Calculated properties

YNi4Ga2Al (R-3m) by r2SCAN → density of electronic states g(E) within roughly 0.2 eV on either side of the Fermi level 0.432 states/eV per atom
TiMo₂Cu (P4mm, tetragonal) by r2SCAN → density of electronic states g(E) within roughly 0.2 eV on either side of the Fermi level 0.897 states/eV per atom, average Fermi velocity 2.536 10⁵ m/s
Hg9Li (Pmmm) by PBEsol → density of electronic states g(E) within roughly 0.2 eV on either side of the Fermi level 0.262 states/eV per atom
C40 VSi2 (P6422) by LDA → density of electronic states g(E) within roughly 0.2 eV on either side of the Fermi level 0.586 states/eV per atom
FeNi2Te4 (C2/m) by optB88-vdW → density of electronic states g(E) within roughly 0.2 eV on either side of the Fermi level 0.799 states/eV per atom, spin polarisation of the electronic states near the Fermi level -16.61 %, largest atomic spin magnetic moment 0.674 μ_B
WC-type RuB, at 6 GPa by PBEsol → density of electronic states g(E) within roughly 0.2 eV on either side of the Fermi level 0.261 states/eV per atom, average Fermi velocity 6.887 10⁵ m/s
Ca₅Au₄Mg (P4/mmm, tetragonal) by PBEsol → density of electronic states g(E) within roughly 0.2 eV on either side of the Fermi level 0.662 states/eV per atom
Cu₂InBi (P4mm, tetragonal), fixed Ni₂InBi cell by HSE06 → density of electronic states g(E) within roughly 0.2 eV on either side of the Fermi level 0.242 states/eV per atom, average Fermi velocity 11.92 10⁵ m/s
PtCo₄Pd (P3m1, trigonal) by LDA → density of electronic states g(E) within roughly 0.2 eV on either side of the Fermi level 0.861 states/eV per atom, spin polarisation of the electronic states near the Fermi level -54.24 %, largest atomic spin magnetic moment 1.743 μ_B
La2Ni2SnSiAs2 (P4mm), +1% biaxial strain in the (001) plane, other dimensions held by HSE06 → density of electronic states g(E) within roughly 0.2 eV on either side of the Fermi level 0.457 states/eV per atom, E_strain 2.474 meV atom⁻¹, average in-plane normal stress (+ tensile, − compressive) 1.900 GPa
VFeCoPd (Pmmm) by PBEsol (remark: doubtful) → density of electronic states g(E) within roughly 0.2 eV on either side of the Fermi level 0.507 states/eV per atom, average Fermi velocity 3.256 10⁵ m/s, spin polarisation of the electronic states near the Fermi level -79.47 %, Voigt–Reuss–Hill shear modulus 127.7 GPa, isotropic Young's modulus in the Voigt–Reuss–Hill (VRH) scheme 319.9 GPa, largest atomic spin magnetic moment 2.147 μ_B
Ti₅MoRu₄ (P4/mmm, tetragonal) by LDA → density of electronic states g(E) within roughly 0.2 eV on either side of the Fermi level 0.557 states/eV per atom
PdO₂F (C222₁, orthorhombic), +3% (010) biaxial strain by OFR2 → density of electronic states g(E) within roughly 0.2 eV on either side of the Fermi level 0.514 states/eV per atom
gamma-MnS (P63mc), at 6 GPa by mBEEF (remark: not the ground state) → density of electronic states g(E) within roughly 0.2 eV on either side of the Fermi level 0.475 states/eV per atom, average Fermi velocity 2.308 10⁵ m/s, spin polarisation of the electronic states near the Fermi level -7.71 %, largest atomic spin magnetic moment 0.829 μ_B; vs expt.: MnS (wurtzite, P63mc) at ambient pressure: ordered moment = 5 μB (for Mn)
La2InSi2 (C2/m) by PBEsol → density of electronic states g(E) within roughly 0.2 eV on either side of the Fermi level 0.475 states/eV per atom
PtCu₅Al₄ (P3m1, trigonal), -2.4% (0001) biaxial strain by HSE06 → density of electronic states g(E) within roughly 0.2 eV on either side of the Fermi level 0.317 states/eV per atom, E_strain 13.30 meV atom⁻¹, average in-plane normal stress (+ tensile, − compressive) -6.361 GPa
InAs (P6̄m2, hexagonal) by mBEEF → density of electronic states g(E) within roughly 0.2 eV on either side of the Fermi level 0.491 states/eV per atom
LaHfP₂ (R3̄m, rhombohedral) by LDA → density of electronic states g(E) within roughly 0.2 eV on either side of the Fermi level 0.371 states/eV per atom, average Fermi velocity 6.411 10⁵ m/s
TiIn2AlO6 (R3), +2% biaxial strain in the (0001) plane, other dimensions held by r2SCAN → density of electronic states g(E) within roughly 0.2 eV on either side of the Fermi level 0.436 states/eV per atom, spin polarisation of the electronic states near the Fermi level 93.62 %, largest atomic spin magnetic moment 0.770 μ_B, E_strain 12.79 meV atom⁻¹, average in-plane normal stress (+ tensile, − compressive) 9.466 GPa
Ru₃Te₂ (R32, rhombohedral) by SCAN → density of electronic states g(E) within roughly 0.2 eV on either side of the Fermi level 1.130 states/eV per atom
Ga₃PAs₂ (P3̄m1, trigonal) by r2SCAN → density of electronic states g(E) within roughly 0.2 eV on either side of the Fermi level 0.440 states/eV per atom
SrMnSi (P4/nmm, tetragonal) by r2SCAN → density of electronic states g(E) within roughly 0.2 eV on either side of the Fermi level 0.517 states/eV per atom, spin polarisation of the electronic states near the Fermi level -28.70 %, largest atomic spin magnetic moment 2.474 μ_B
MgScTa (I4mm, tetragonal), fixed MgScZr cell by MS2 → density of electronic states g(E) within roughly 0.2 eV on either side of the Fermi level 0.905 states/eV per atom, average Fermi velocity 2.959 10⁵ m/s
Ca₂PdAu₃Al₂ (P3m1, trigonal) by vdW-DF3-opt2 → density of electronic states g(E) within roughly 0.2 eV on either side of the Fermi level 0.471 states/eV per atom
CrHfF₆ (R3̄, rhombohedral) by r2SCAN → density of electronic states g(E) within roughly 0.2 eV on either side of the Fermi level 0.535 states/eV per atom, spin polarisation of the electronic states near the Fermi level 100 %, largest atomic spin magnetic moment 3.555 μ_B
Y₄Au₃Zn (P4/mmm, tetragonal), -3% biaxial strain parallel to (001), zero out-of-plane strain by SCAN+rVV10 → density of electronic states g(E) within roughly 0.2 eV on either side of the Fermi level 0.505 states/eV per atom
RhAgNiAl5 (P3m1) by SCAN → density of electronic states g(E) within roughly 0.2 eV on either side of the Fermi level 0.227 states/eV per atom
LaYNi₄Ga₂ (P6̄m2, hexagonal) by WC → density of electronic states g(E) within roughly 0.2 eV on either side of the Fermi level 0.613 states/eV per atom
Hf2TaNiSi4 (Pmm2) by HSE06 → density of electronic states g(E) within roughly 0.2 eV on either side of the Fermi level 0.364 states/eV per atom
HfRh6Sn (P4/mmm) by HSE06 → density of electronic states g(E) within roughly 0.2 eV on either side of the Fermi level 0.392 states/eV per atom
Fe3Ni (Immm) by SOGGA → density of electronic states g(E) within roughly 0.2 eV on either side of the Fermi level 1.074 states/eV per atom, average Fermi velocity 2.558 10⁵ m/s, spin polarisation of the electronic states near the Fermi level -47.10 %, largest atomic spin magnetic moment 2.552 μ_B
NiPdSe₂ (Pnnm, orthorhombic) by HSE06 → density of electronic states g(E) within roughly 0.2 eV on either side of the Fermi level 0.354 states/eV per atom